First-principles data

GaCo8 (space group #139), Cl interstitial defect by r2SCAN meta-GGA (remark: with the framework broken) -> Cl–host binding energy for a single guest atom -4.66 eV